V_As+O near the interface of Al<sub>2</sub>O<sub>3</sub> and Ga-terminated GaAs(001), 1.7 Å inside GaAs from interface 1, the cation-terminated top GaAs (001) surface capped by Al<sub>2</sub>O<sub>3</sub> by HISS (remark: one site in one model; shallow levels aren't counted) → stable charge with the Fermi level at the VBM of GaAs 1 e, stable charge with the Fermi level at the CBM of GaAs -1 e